Task: estimate the DFT-r2SCAN result for ZrNb₂N (P4/nmm, #129).
Answer: mean Bader charge on zirconium atoms 1.79 e, mean Bader charge on niobium atoms 0.06 e and mean Bader charge on nitrogen atoms -1.92 e

Q: What does DFT-r2SCAN give for Ba3Sn13 (Amm2)?
A: The cell volume per atom is 32 A^3/atom.

Q: What does DFT-r2SCAN give for V₂MoPt₈ (C2/m, #12)?
A: The NN V–Pt separation is 2.63 Å, the Pt–Pt nearest-neighbor distance is 2.68 Å and the NN Mo–Pt separation is 2.75 Å.

Task: estimate the DFT-r2SCAN result for ordered inverse spinel zinc orthostannate (P4₁22, #91).
Answer: second-order elastic constant C11 264 GPa, second-order elastic constant C12 97.2 GPa, second-order elastic constant C13 134 GPa, second-order elastic constant C33 222 GPa, second-order elastic constant C44 83.4 GPa and second-order elastic constant C66 44.0 GPa